First-principles data

Calculations on a surface Zr atom (bonded to 6 O, and to O of the adsorbate; 1.2 Å below the adsorbate-free surface's top heavy atom) beside intact adsorbed AlMe2(OiPr) on monoclinic ZrO$_{2}$($\bar{1}$11) hydroxylated to 4.5 bridged OH groups/nm² (coverage 0.75 per nm²) with PBEsol ΔSCF on r2SCAN+rVV10 geometries (remark: its lab check passed, but had no case like this; its calibration, in a metal, may not carry over; a bond of the surface opens; less sure for a transition metal in a compound) yield a core-level Zr 3d5/2 binding energy (from the vacuum level of the adsorbate-free surface, calibrated to one measured line) of 185.96 eV.